Calculated properties

With DFT-HSE06, we obtain for a silver substitutional on aluminum in AlN (charge 0, spin 1, about C1 symmetry, nucleus: Al with 4 N at 1.87 to 1.89 Å, 1.87 Å from the atom with the most spin, the higher in axial coupling's size of 2 such) a quadrupole coupling eQVzz/h of ²⁷Al of -2.75 MHz, a field-gradient asymmetry η of 0.45, a net spin on the atom (in its Voronoi cell) of 0.002 electrons, a net s spin on the atom (in its PAW sphere) of -0.002 electrons, a net p spin on the atom (in its PAW sphere) of -0.003 electrons and a net d spin on the atom (in its PAW sphere) of 0.004 electrons.
Calculations on O vacancy near the amorphous HfO₂/amorphous Al₂O₃ interface (5.5 angstroms inside the HfO₂ (amorphous) from interface 1) with DFT-HSE06 (remark: one site in one model; a metastable level; the glass itself may hold the carrier; a lower structure may be missing; this method missed its lab check) yield a transition level above valence band of amorphous HfO2 (+2/+1) of 4.65 eV.